First-principles data

formula, symmetry, system, functional, remark, result, measured
Cd₄HgS₄Se(112̄0) slab, R3m, 6.2 Å thick layer, PBEsol, -, surface energy σ 0.40 J/m², -
ZnInPS, R3m, "(11-20) surface, 8.0 Å film", r2SCAN, -, surface energy σ 0.55 J/m², -
TaTi₃Nb₁₀Pd₂ intermetallic, Pmmm, -, PBEsol, -, V/N 16.8 Å³/atom, -
Ti₂ZnN MAX phase, -, "S replacing N, 1 of 8 replaced", r2SCAN+SOC, -, DOS within ~0.4 eV of E_F 0.523 states/eV per atom, -
D019 Mg3Y, P63/mmc, "Al substituting for Mg, 1 in 18", HSE06, -, DOS within ~0.4 eV of E_F 0.573 states/eV per atom, -
Ba₃FeTa₂O₉ (barium iron tantalum oxide), P3̄m1, "neutral Ba vacancy (site 1 of 2), 30 atoms per supercell", BEEF-vdW, -, DOS within ~0.4 eV of E_F 0.022 states/eV per atom; degree of spin polarisation around E_F -7.41 %; total spin moment m_s of the cell 9.997 Bohr magnetons; largest on-site spin moment 3.970 Bohr magnetons, -
Fr₂NbBr₆ (francium niobium bromide), Fm3̄m, "(110)-oriented surface, 15.2 Å thick layer", HSE06, -, DOS within ~0.2 eV of E_F 0.574 states/eV per atom, -
Rb2PdF2Cl2, Pmm2, "neutral F vacancy, 28-atom cell", r2SCAN+D3(BJ), -, total spin moment m_s of the cell 1 Bohr magnetons; largest on-site spin moment 0.560 Bohr magnetons, -
WMoSi₂ (tungsten molybdenum silicide), P4mm, "Mn replacing Mo, 1 of 8 replaced", HSE06, doubtful: it includes the strain energy of another functional's geometry, energy of substitution 2.42 eV, -
TiW₂NbO₈ (titanium tungsten niobium oxide), Pmmm, -, r2SCAN, -, DOS within ~0.4 eV of E_F 0.474 states/eV per atom, -
CoPt₂Cu intermetallic, R3m, "(112̄0)-oriented surface, 5.3 Å thick layer", HSE06, -, calculated band gap 0.00 eV, -
Hg₃ZnSe₄ (mercury zinc selenide), I4̄2m, "(100)-oriented surface, 15.0 Å thick layer", GAM, -, VBM depth below vacuum 5.80 eV, -
Mg₄Zr₄Pd₃Pt₅ intermetallic, Cm, -, r2SCAN+SOC, -, calculated band gap 0.00 eV, -
Ba₃Pt₇Sn₂ intermetallic, C2/m, "neutral Pt vacancy (6-fold site), 36 atoms per supercell", WC, -, DOS within ~0.4 eV of E_F 0.434 states/eV per atom, -
TiCo₂Al intermetallic, -, "thin (100)-oriented layer, thickness ≈ 9 Å, indices referred to the ordered cell, Mg substituted for the outermost Al", PBEsol, "doubtful: the cells may be in different spin or electronic states, so their differences needn't come from the stated change", magnetization M 0.16 μB/atom, -
LaIrCoSi₂ (lanthanum iridium cobalt silicide), I4̄m2, "Zn replacing Co, 1 of 5 replaced", LDA, doubtful: it includes the strain energy of another functional's geometry, energy of substitution 1.08 eV, -
HfCoSi2, Cmcm, "(001) surface, 5.8 Å film", r2SCAN, -, work function 4.49 eV, -
InAl₇N₈ (indium aluminum nitride), Cm, "neutral Al vacancy (site 3 of 5), 32-site supercell, all Δμ = 0 relative to the elemental phases", AM05, doubtful: it includes the strain energy of another functional's geometry, ΔE_f 9.13 eV, -
MoPt₂Si₂Ge, -, "thin (010)-oriented layer, thickness ≈ 9 Å, indices referred to the ordered cell, Ni substituted for the outermost Si", HSE12s, -, calculated band gap 0.00 eV, -
W₃S₄Te₂, Cm, -, SevenNet-0+D3(BJ) (machine-learned potential), -, formation energy -0.70 eV atom⁻¹, -
K₂TeSe₃(001) slab, P2₁/c, 12.5 Å thick layer, PBEsol, -, surface energy σ 0.12 J/m², -
RhPdBi4, P4/mmm, "Cd substituting for Bi, 1 in 16", PET-OMat-S (machine-learned potential), -, energy of substitution 0.25 eV, -
MgPb3Sn2Te6, P-1, -, DD-RSH-CAM, -, calculated largest gap near E_F 0.759 eV; calculated E_LUMO − E_HOMO 0.759 eV, -
K₂MnSe₂ (potassium manganese selenide), Ibam, "Cu replacing Mn, 1 of 6 replaced", HISS, not the ground state, calculated largest gap near E_F 2.324 eV; calculated E_LUMO − E_HOMO 0.678 eV; total spin moment m_s of the cell 24 Bohr magnetons; largest on-site spin moment 4.556 Bohr magnetons, -
chalcopyrite cadmium germanium phosphide, -, "Pt replacing Cd, 1 of 10 replaced", HISS, -, calculated largest gap near E_F 1.254 eV; calculated E_LUMO − E_HOMO 1.254 eV, "undoped CdGeP2 (chalcopyrite, I-42d): band gap = 1.72 eV"
Mg2C3, Pnnm, "Ni substituting for C (2-fold site), 1 in 24", r2SCAN, -, energy of substitution 3.73 eV, -
In₆AlP₆As, P1, "S replacing P (site 4 of 6), 1 of 12 replaced", SevenNet-l3i5 (machine-learned potential), -, energy of substitution -0.46 eV, -
Bi₂S₂Te, R3̄m, "2D sheet, 3L", r2SCAN+rVV10, -, VBM depth below vacuum 6.37 eV, -
HfSHBr, -, "Nb replacing Hf in a sheet, 1 of 9 replaced", r2SCAN, -, a 3.512 angstrom; out-of-plane distance between the outermost atoms 3.548 angstrom; average of the 3 shortest interatomic distances from the doping site 1.980 angstrom; relative variation of the area per atom -0.597 %, -
Ti₃VRh₄ intermetallic, I4/mmm, -, PBEsol, -, V/N 14.2 Å³/atom, -
BaRu₂Ge₂ (barium ruthenium germanide), Fddd, "(010)-oriented surface, 15.7 Å thick layer", r2SCAN, -, work function 3.83 eV, -
cubic dicalcium stannide(111) slab, Fm3̄m, 8.6 Å thick layer, HSE06, doubtful: it includes the strain energy of another functional's geometry, surface energy σ 0.46 J/m², -